DFT results

Cl- and NH-capped β-Si3N4(0001) (6.0 and 6.0 sites/nm², respectively), reaction Cl* + BuSH → SBu* + HCl (BuSH = butanethiol), supercell area of 1.50 nm² by r2SCAN+rVV10 => bond distance of the new S-Si bond in the final state 2.15 Å